Computed values

In2AlP3 [P3m1, trigonal], neutral P vacancy (V_P) (next to 4 In), 24 atoms per supercell by r2SCAN => average nearest-neighbor outward relaxation at the defect site -0.215 angstrom, max. displacement of host atoms 0.454 angstrom
ScCrO3 [R3c, rhombohedral], neutral Sc antisite on the Cr site (Sc_Cr), 40 atoms per supercell by PBE => average nearest-neighbor outward relaxation at the defect site 0.066 angstrom, max. displacement of host atoms 0.083 angstrom
ordered AlP0.25As0.75 [Amm2, orthorhombic], neutral As vacancy (V_As) (site 2 of 2), 32 atoms per supercell by PBEsol => average nearest-neighbor outward relaxation at the defect site -0.294 angstrom, max. displacement of host atoms 0.332 angstrom
NaAu2 [Fd-3m], neutral Na-on-Au antisite, 24-atom cell by PBE => average nearest-neighbor outward relaxation at the defect site 0.018 angstrom, max. displacement of host atoms 0.093 angstrom
Hf2Zr2CN3 [R-3m, rhombohedral], neutral Hf antisite on the Zr site (Hf_Zr), 32 atoms per supercell by PBE => average nearest-neighbor outward relaxation at the defect site -0.023 angstrom, max. displacement of host atoms 0.029 angstrom
CrSe2 [P63/mmc], neutral Cr vacancy, under +1% of biaxial strain in the (0001) plane, 24-atom cell by rev-vdW-DF2 => average nearest-neighbor outward relaxation at the defect site 0.046 angstrom, max. displacement of host atoms 0.073 angstrom
RbAu4In2 [I4/mcm, tetragonal], neutral In vacancy (V_In), 28 atoms per supercell by r2SCAN => average nearest-neighbor outward relaxation at the defect site -0.025 angstrom, max. displacement of host atoms 0.093 angstrom
HfNbCN [R3m, rhombohedral], neutral Hf antisite on the Nb site (Hf_Nb), 28 atoms per supercell by r2SCAN => average nearest-neighbor outward relaxation at the defect site -0.002 angstrom, max. displacement of host atoms 0.061 angstrom
InGa2PSb2 [Imm2], neutral Sb-on-Ga antisite (next to 2 P and 2 Sb), 30-atom cell by PBEsol => average nearest-neighbor outward relaxation at the defect site 0.207 angstrom, max. displacement of host atoms 0.442 angstrom
Ti4C3N [R-3m, rhombohedral], neutral Ti vacancy (V_Ti) (next to 6 C), 32 atoms per supercell by PBE => average nearest-neighbor outward relaxation at the defect site 0.053 angstrom, max. displacement of host atoms 0.055 angstrom
BiSb3SeTe5 [Cm, monoclinic], neutral Te vacancy (V_Te) (site 1 of 5), 30 atoms per supercell by PBE+D3(BJ) => average nearest-neighbor outward relaxation at the defect site -0.153 angstrom, max. displacement of host atoms 0.159 angstrom
SbNiO3 [R3, rhombohedral], neutral Sb vacancy (V_Sb) (site 2 of 2), 40 atoms per supercell by r2SCAN => average nearest-neighbor outward relaxation at the defect site 0.002 angstrom, max. displacement of host atoms 0.319 angstrom
SnSi2CGe2 [P3m1, trigonal], neutral Sn antisite on the Ge site (Sn_Ge) (next to 4 Si), 24 atoms per supercell by r2SCAN => average nearest-neighbor outward relaxation at the defect site 0.113 angstrom, max. displacement of host atoms 0.199 angstrom
rock-salt InTe, neutral In antisite on the Te site (In_Te), 32 atoms per supercell by r2SCAN => average nearest-neighbor outward relaxation at the defect site -0.070 angstrom, max. displacement of host atoms 0.070 angstrom
ordered Sn0.25Ge0.75Se0.5Te0.5 [Pm, monoclinic], neutral Sn antisite on the Te site (Sn_Te) (6-fold site), 32 atoms per supercell by PBE => average nearest-neighbor outward relaxation at the defect site -0.055 angstrom, max. displacement of host atoms 0.238 angstrom
NbW4 [I4/mmm], neutral Nb-on-W antisite (next to 4 Nb and 4 W), 25-atom cell by r2SCAN => average nearest-neighbor outward relaxation at the defect site 0.013 angstrom, max. displacement of host atoms 0.014 angstrom